Simulation summary

| formula | case | method | remark | transition level above valence band of monoclinic HfO2 (+2/0) [eV] | transition level above valence band of monoclinic HfO2 (0/-1) [eV] | transition level above valence band of monoclinic HfO2 (-1/-2) [eV] |
|---|---|---|---|---|---|---|
| V_O–2H complex near the interface of m-HfO₂(001) on a-SiO₂ | 0.7 Å into the monoclinic HfO2 from interface 1 | HSE | one site in one model; this method missed its lab check | 3.73 | 5.51 | 5.54 |